Within HSE, the (11-20) surface of Sr2AsI (R-3m) (18.2 Å film) is found to have a theoretical smallest direct gap of 1.738 eV.

The (110) surface of cubic Ba2SrSeO6 (#225) (11.8 Å film) was studied in HSE, where its electron affinity equals 2.36 eV.

Within HSE, the point defect V_Mg^0 (site 1 of 3) in monoclinic CaMg5Se6 (#12) (36-atom cell) is found to have a theoretical widest gap near the Fermi level of 3.016 eV and a theoretical gap between filled and empty levels of 0.000 eV.

Within r²SCAN, a neutral Zn interstitial in Ba3Zn4Si4 (Immm) (33-atom cell, from the pure elements) is found to have a defect formation energy of 1.29 eV.

Within MGGAC, the point defect V_Pd^0 in orthorhombic Sr3Pd (#63) (24-atom cell) is found to have a density of states within about 0.4 eV of the Fermi level of 0.793 states/eV per atom.

The (110) surface of tetragonal IrCo2Al (#123) (7.4 Å film) was studied in LDA (remark: doubtful), where its work function equals 4.92 eV.

The (100) surface of NaAcPb2S4 (I4/mmm) (8.9 Å film) was studied in HSEsol, where its ionization potential equals 4.75 eV.

Within r2SCAN+D3(BJ)+SOC, the (11-20) surface of hexagonal NbRuGe (#187) (10.6 Å film) is found to have a work function of 4.44 eV.

Within r²SCAN, rhombohedral SrTiO3 (#160) (remark: doubtful) is found to have a hole mass (harmonic mean over directions) of 1.173 m_e.

A neutral Ge-on-Na antisite (site 1 of 2) in Na2CdGeO4 (I-4) (40-atom cell, from the pure elements) was studied in GGA-PBEsol, where its defect formation energy equals 3.14 eV.

monoclinic ordered CaMg0.5Hg1.5O3 (#12) was studied in revPBE0, where its theoretical band gap equals 4.51 eV.

monoclinic Sc6Co3AsP2 (#5) was studied in vdW-DF3-opt2, where its density of states within about 0.4 eV of the Fermi level equals 0.707 states/eV per atom and its energy of mixing from Sc2CoAs and Sc2CoP in the Amm2 structure equals 2.791 meV/atom.